With PET-OMat-S (machine-learned potential), we obtain for trigonal ordered TaTe₀.₅SeS₀.₅ (P3m1) (remark: doubtful: it includes the strain energy of another functional's geometry) an E_mix (ref. Ta₂Se₃S and Ta₂Te₃S, both P3m1) of 6.795 meV per atom.